Calculated properties

Cu [Fm-3m], Ca on Cu's site by r2SCAN + defect scattering theory → residual resistivity in the dilute limit 4.62 μΩ cm per at.%
zinc-blende AlP [F-43m], vacancy on Al's site, charge -3, no free-carrier scattering by PBEsol (partly with r2SCAN force constants) + T-matrix and Boltzmann transport (remark: the same calculation in r2SCAN missed its lab check on dopants that give free carriers; the defect's scattering is probably a little low; the change in the bonds probably reaches beyond the atoms calculated; a lower structure may have been missed; this charge state may not be the stable one) → lattice thermal conductivity at 300 K (1e17 defects/cm³) 82.4 W/(m K), lattice thermal conductivity at 300 K (1e18 defects/cm³) 80.3 W/(m K), lattice thermal conductivity at 300 K (1e19 defects/cm³) 67.2 W/(m K), lattice thermal conductivity at 300 K (1e20 defects/cm³) 35.5 W/(m K), lattice thermal conductivity at 300 K (1e21 defects/cm³) 12.5 W/(m K)
reaction Co(Me-amd)* → Co(CH3NC(CH3)NCH2)* + H* on Co/Si-terminated CoSi2(110), Me-amd: N,N'-dimethylacetamidinate by optB88-vdW//rev-vdW-DF2 (remark: this method puts whole depositions too far uphill) → reaction energy (each species adsorbed separately) 0.08 eV
gas-phase EI fragmentation pathway CHFClI + e⁻ → CHClI + F⁺ + 2e⁻ by PBE0-D3(BJ)//ωB97X-D3(BJ) → thermochemical threshold energy at 0 K 21.83 eV
Al [Fm-3m], defect pair of copper and off-center sulfur, each replacing one aluminum atom,, 108-site cell, d_pair = 5.08 Å, site-to-site distance 4.88 Å, no host neighbors in common, CN(S–Al) = 3 by r2SCAN → shortest S-Al distance 2.37 Å, displacement of S off the lattice site 0.70 Å
Rh(PF3)3* on Rh(111) by optB88-vdW//rev-vdW-DF2 (remark: the same calculation in rev-vdW-DF2 missed its lab check; a bond is so stretched that an adsorbate may be little more than its pieces; some starts fell apart, so it may be short-lived) → formation energy (against Rh(s), HF(g), PH3(g) and H2(g)) -8.30 eV
gas-phase reaction BiH2(NMe2) → BiH3 + MeN=CH2 by r2SCAN-D4//PBE0-D3(BJ) (remark: not checked against measurements) → reaction enthalpy at 298 K 69.0 kJ/mol
180-degree domain wall lying in (010) in ferroelectric Pca21 HfO2, polar layers offset by ½ cell, tetragonal pattern unchanged, biaxial strain +2% in the plane normal to the polar axis by LDA on r2SCAN+rVV10 geometries (remark: not checked against measurements) → wall energy 371.1 mJ/m², barrier for the whole wall to move one step (with oxygen staying in its cation tetrahedron) 15.0 mJ/m²